interstitial O atom in the vicinity of the a-HfO₂/a-InGa₃Zn₂O₈ interface (0.1 Å into amorphous HfO₂ from interface 2, bonded to 1 Hf + 2 O at charge +2 and to 2 Hf + 1 In at charge -2) was studied in HSE06 (remark: one site in one model; shallow levels aren't counted), where its q(E_F = E_VBM), a-InGa₃Zn₂O₈ equals 2 e and its thermodynamically stable charge state for E_F at the a-InGa₃Zn₂O₈ CBM equals -2 e.